Simulation summary

| compound | space group | case | theory | result |
|---|---|---|---|---|
| ordered Ga0.25Al1.75O3 | No. 148 | Al-site vacancy, site (0.0, 0.5, 0.15), multiplicity 18, Wyckoff letter f | HSE06 | ZPL energy for electron capture by the -2 charge state 5.05 eV; Franck-Condon shift d_FC for capture of an electron by a center of charge -2 1.48 eV; mean phonon energy of the q → q − 1 electron-capture transition with q = -2 80 meV; S (Huang–Rhys, lower bound) for e⁻ capture at q = -2 18.6; classical barrier for electron capture by multiphonon emission at a center of charge -2 2.14 eV; peak emission energy E_em for electron capture at charge -2 (if radiative) 3.57 eV |
| CrGeSbO6 | No. 102 | (110) slab, outermost layer 3 O, subsurface Cr2Ge2Sb2O6, from the bulk band edges | r2SCAN+U | E_vac − E_CBM 5.27 eV |